Simulation summary

Task: estimate the PBEsol result for a neutral Sb antisite on the Na site in tetragonal sodium manganese antimonide (NaMnSb) [P4/nmm] (calculated in a cell of 24 atoms).
Answer: average nearest-neighbor outward relaxation at the defect site -0.014 Å and largest atomic shift in the host crystal 0.152 Å

Task: estimate the PBEsol result for a neutral Pt antisite on the Si site (6-fold site) in hexagonal platinum silicide (Pt2Si3) [P6_3/mmc] (calculated in a cell of 30 atoms).
Answer: average nearest-neighbor outward relaxation at the defect site 0.098 Å and largest atomic shift in the host crystal 0.101 Å

Q: What does PBE+D3(BJ) give for a neutral I antisite on the Ti site in α-TiNI [Pmmn] (calculated in a cell of 24 atoms)?
A: The average nearest-neighbor outward relaxation at the defect site is -0.019 Å and the largest atomic shift in the host crystal is 0.382 Å.

Q: What does PBEsol give for a neutral La vacancy in La2PtZnGe2 [P-6m2] (24-atom cell)?
A: The average nearest-neighbor outward relaxation at the defect site is -0.003 Å and the largest atomic shift in the host crystal is 0.123 Å.